| compound | symmetry | system | method | remark | average electron effective mass [m_e] |
|---|---|---|---|---|---|
| BN | P6_3/mmc | - | DFT-LDA | - | 0.50 |
| Ga2ScBN4 | Pm | - | DFT (PBEsol) | - | 0.28 |
| CdSnO2 | P2_1/m | - | PBE+D3(BJ) | - | 0.42 |
| KScHf2O6 | I-42m | - | DFT (PBEsol) | doubtful | 4.25 |
| InGa2BN4 | Cm | at 20 GPa | DFT (PBEsol) | - | 0.26 |
| Sc2LuAlO6 | P-6m2 | at 16 GPa | DFT-LDA | - | 0.53 |
| ordered Sn0.5Ge0.5Se | - | freestanding sheet, +2.4% biaxial strain in its plane | rev-vdW-DF2 | - | 0.25 |
| AlGaB2N4 | Amm2 | -1% uniaxial strain along [001] | PW91 | doubtful | 0.65 |